DFT results

Within r2SCAN, Mg₂LaCa in P4/mmm is found to have a permittivity at 633 nm (ε1) of -5.0 and a permittivity at 633 nm (ε2) of 12.